DFT results

formula  space group  case  theory  remark  lowest q = 0 optical phonon frequency ν_opt (minus sign if imaginary) [cm⁻¹]
TiW3CN3  P3m1, trigonal  -  PET-OMat-S (machine-learned potential)  -  76.52
ordered Cd0.5Zn0.5Te  P-4m2, tetragonal  +0.8% strain applied along the [001] axis  PBE  -  46.61
VC  P-6m2, hexagonal  +1% (0001) biaxial strain  WC  -  506.5
PbSn3Ge4  Amm2, orthorhombic  -  GFN1-xTB (tight binding)  -  22.95
Sr2TiIrS6  I4/m  -  MACE-MPA-0 (machine-learned potential)  -  -186.8
InGaPAs  P3m1  -  GFN1-xTB (tight binding)  -  38.81
RbMgBO3  P63/mmc  -  MACE-MPA-0 (machine-learned potential)  -  86.40
wurtzite AlSb  P63mc  -2% biaxial strain in the (10-10) plane  PBE  -  41.90
Pb2ZrNbO6  R3m, rhombohedral  -  SevenNet-0 (machine-learned potential)  -  -49.76
Y3CCl5  P-62m, hexagonal  -  SevenNet-l3i5 (machine-learned potential)  -  -122.7
BO2N  -  sheet, +0.5% uniaxial strain in its plane, at right angles to a shortest lattice vector  SevenNet-0 (machine-learned potential)  -  -593.3
SnGe7Pb4  Cm  -  MACE-MPA-0 (machine-learned potential)  -  23.56
ordered W0.5Mo0.5S1.5Se0.5  P3m1, trigonal  ε_biax = +1% in the (0001) plane, all other strains zero  PBE+D3(BJ)  -  29.76
GeSiO4  Cmmm  -  optB88-vdW  -  190.5
AgNO2  Imm2, orthorhombic  -1.2% strain applied along the [100] axis  PET-MAD-S 1.6+D3(BJ) (machine-learned potential)  -  56.62
HfNbN2  P-6m2  -  PBE  -  130.7
NbPO5  P4/nmm  -3% biaxial strain in the (001) plane  RPBE  -  -101.1
InGa5As3Sb3  P3m1  -  PET-OMat-S+D3(BJ) (machine-learned potential)  -  28.00
Ni2AuIn3  Cmmm, orthorhombic  -  PBE  -  59.01
Sc6Lu2CN  Fm-3m, cubic  -  PET-OMat-S (machine-learned potential)  -  58.23
In4GaAs2Bi3  I-4m2, tetragonal  at the lattice parameters of In4GaAs2Sb3  SevenNet-0 (machine-learned potential)  -  20.65
Fe3NiB4  Imm2, orthorhombic  -  SevenNet-l3i5 (machine-learned potential)  -  122.8
antifluorite Mg2Ge  -  -  PBE+rVV10L  -  211.9
LaI2  -  two-dimensional crystal  MACE-MPA-0 (machine-learned potential)  -  65.17
Pt2Si  I4/mmm, tetragonal  +3.6% (110) biaxial strain  vdW-DF  doubtful: the differences between the cells may be largely numerical noise or rounding  90.86
PbHfH6  R-3m, rhombohedral  -  PET-OMat-S (machine-learned potential)  -  -37.83
ZnSiCl6  -  sheet  CHGNet 0.3.0 (machine-learned potential)  -  70.00
Ag5CuSn2  Pm, monoclinic  -  PET-OMat-S (machine-learned potential)  -  33.60
ordered Si0.5Ge0.5  I-4m2, tetragonal  -  PBEsol  -  104.5
cubic diamond (C)  -  -1% (111) biaxial strain  PBE  -  1299
AlCNi3  Pm-3m  -  r2SCAN  -  110.3
B3 ZnO  -  +3% (111) biaxial strain  PET-OMat-S (machine-learned potential)  -  328.5